Computed values

- HfSiO4 in the amorphous state, reaction Hf-O + NH3 → Hf-NH2 + H-O of one molecule with one Hf-O bond, at one 1.93 Å bond picked for a low transition state, with the attacked Hf bonded to 6 O, and the leaving O to 2 Hf at an angle of 144° to the bond: PBE0-D3(BJ) on r2SCAN+rVV10 geometries (remark: barely checked against measurements; a learned potential made the glass; other bonds change too; probably about 0.2 eV too low, to judge by coupled cluster on molecules; the search is unsure in glasses with a metal; includes the molecule's move from another atom, where it may react more easily; the attacked bond doesn't fully break) activation energy relative to the molecule's lowest-energy state next to the bond 0.47 eV
- amorphous multicomponent oxide with In, Ga and Zn cations in a mole ratio of 2:1:2, Zn atom (bonded to 4 O; to 5 O without the defect; 2.46 Å from the defect) at interstitial H (charge -1; as a hydroxyl; nearest metals Zn at 2.5 Å, In at 2.6 Å, Ga at 2.6 Å, Zn at 2.6 Å and Zn at 2.7 Å): LAK on r2SCAN geometries (remark: such values missed their lab check; a learned potential made the glass; it may ionize in a larger cell; metals trap two of the electrons, and in HSE06 such forms are almost never as stable as charge +1; the sign means little, as η is near 1) ⁶⁷Zn C_Q 22.3 MHz
- 4H-silicon carbide (P6_3mc), Al–vacancy complex (Al_Si–V_C), 4H polytype, charge -2, spin 1/2, on the hexagonal site of Si and the quasi-cubic site of C, about Cs symmetry, nucleus: C with 4 Si at 1.85 to 1.90 Å, 1.9 Å from the atom with the most spin, mean of 2 alike: r2SCAN on HSE06 geometries site spin magnetisation (Voronoi-cell integration) 0.015 electrons
- (101)-oriented α-cristobalite SiO2 with 4.9 single surface silanol groups per square nanometer, etch step (*O)Si(CH3)3 + H2O(g) → *OH + Si(CH3)3(OH)(g) (H2O breaking the last Si-O back bond), 1.63 nm² cell: r2SCAN+rVV10 (remark: this method missed its lab check on barriers) forward barrier from the adsorbed state 1.70 eV, transition-state energy minus the sum of the isolated reactant energies 1.00 eV, transition-state energy relative to the adsorbed products 1.53 eV
- hydroxylated monoclinic HfO2(-111), with 2.3 terminal OH and 2.3 bridging OH per nm², Cl atom (bonded to Hf; one of 2 alike) of intact adsorbed HfCl4, coverage 0.76 per nm²: r2SCAN+rVV10 (remark: partly dissociated, with a bond stretched by over 18%; at best metastable, as a reacted form is lower; a bond of the surface opens) r(Cl-Hf) 2.37 angstrom, z coordinate relative to the highest non-hydrogen atom of the slab without adsorbate 2.0 angstrom
- H/Rh(211) adlayer system with atomic H, 1.07 nm² cell: rev-vdW-DF2 (remark: lies above a mixture of thinner and denser layers in rev-vdW-DF2) average formation energy per adsorbate at a coverage of 15.0 nm⁻², relative to gas-phase H2 -0.46 eV
- gas-phase dissociation CrO2HEt⁻ (rearranged) → CrO2Et + H⁻: ωB97M-V//ωB97X-D3(BJ) (remark: not checked against measurements; unsure, as CCSD(T) disagrees; the double hybrid and the other functionals disagree) reaction energy for dissociation at 0 K 4.14 eV
- amorphous In-Ga oxide (In:Ga = 1:5), Ga atom (neighbours O at 1.84, 1.88, 1.89, 2.00 and 2.24 Å; nearest metal Ga at 2.92 Å; 2.05 Å from the defect) at an O vacancy (charge +1; the missing O was bonded to 2 In and 2 Ga; nearest metals Ga at 2.1 Å, In at 2.2 Å, In at 2.2 Å, Ga at 2.6 Å and Ga at 3.1 Å): HSE06 on r2SCAN geometries (remark: a learned potential made the glass; this form is never the stable one in HSE06) s contribution to the local spin moment in the PAW sphere 0.005 electrons, l = 1 projected spin population in the atom's PAW augmentation sphere 0.005 electrons, on-site d spin population (PAW sphere) 0.007 electrons
- N2H4 adsorbed on Mo(110) with an O precoverage of 6.2 nm⁻², 1.12 nm² cell: rev-vdW-DF2 nearest surface Mo distance from adsorbate N 2.31 angstrom, internal N-H bond length of the adsorbate 1.03 angstrom, N–N bond distance in the adsorbate 1.47 angstrom
- the reaction Ti(N(CH3)2)(Cp)* → Ti(N(CH3)2)* + (Cp)* on Si/Ti-terminated C54-TiSi2(131) (axes a < b < c): optB88-vdW//rev-vdW-DF2 (remark: the same calculation in rev-vdW-DF2 missed its lab check; a much lower path may exist; the saddle is mainly another motion than the bond's breaking) activation energy from the adsorbed reactant 2.13 eV
- Mo atom inserted into amorphous SiBCN containing 8% H, charge 0, mean over cells: HSE06 on r2SCAN geometries (remark: not checked against measurements; the glass is a bond-switching model; an electronic state is unsure; the guest binds to a flaw of the glass in some cells; a lower path may be missing) barrier for 10 Å migration out of its deepest site 4.87 eV
- CoCl2(10-14) facet, reaction Co(CO)2* + 2 Cl* → Co vacancy + CoCl2(CO)2(g) at a top Co atom (originally bonded to 5 Cl), 1.49 nm² cell: ωB97M-V//r2SCAN+rVV10 (remark: not checked against measurements; another spin state is close in energy) energy to desorb the etch product 1.56 eV